Calculated properties

PtTiSi2 (Pmn21) by PET-OMat-S (machine-learned potential) (remark: without LO-TO splitting) → ω_max(Γ) 361 cm⁻¹
Cd2HgSeTe2 (Imm2) by PET-MAD-S 1.6+D3(BJ) (machine-learned potential) (remark: without LO-TO splitting) → ω_max(Γ) 168 cm⁻¹
NbTa2Si6 (C222) by PET-OMAD-S (machine-learned potential) (remark: without LO-TO splitting) → ω_max(Γ) 391 cm⁻¹
InAlPSb (P3m1) by PBEsol (remark: without LO-TO splitting) → ω_max(Γ) 405 cm⁻¹
Fe3Mn2 (C2/m) by MEAM (force field) (remark: without LO-TO splitting) → ω_max(Γ) 237 cm⁻¹
TiCrH (Amm2) by PBEsol (remark: without LO-TO splitting) → ω_max(Γ) 1798 cm⁻¹
AlCrMo (I4mm) by SevenNet-l3i5 (machine-learned potential) (remark: without LO-TO splitting) → ω_max(Γ) 319 cm⁻¹
ZnCdNCl (R3m) by MACE-MPA-0 (machine-learned potential) (remark: without LO-TO splitting) → ω_max(Γ) 500 cm⁻¹
SnMg2SiN4 (I-4) by PBEsol (remark: without LO-TO splitting) → ω_max(Γ) 767 cm⁻¹
Mn2IrAu (P4/mmm) by MACE-MPA-0 (machine-learned potential) (remark: not the ground state; without LO-TO splitting) → ω_max(Γ) 237 cm⁻¹
ZnMg4O5 (C2/m) by PBEsol (remark: without LO-TO splitting) → ω_max(Γ) 578 cm⁻¹
GaAl4N5 (C2/m) by PBE (remark: without LO-TO splitting) → ω_max(Γ) 722 cm⁻¹
AlGa2InSb4 (P3m1) by PBEsol (remark: without LO-TO splitting) → ω_max(Γ) 312 cm⁻¹
FeSeS (Pmn21) by MACE-MPA-0 (machine-learned potential) (remark: without LO-TO splitting) → ω_max(Γ) 330 cm⁻¹
NiPdCo2 (Pmmm) by EAM (force field) (remark: without LO-TO splitting) → ω_max(Γ) 283 cm⁻¹
Sn4Cu3Au (C2/m) by PBEsol (remark: without LO-TO splitting) → ω_max(Γ) 225 cm⁻¹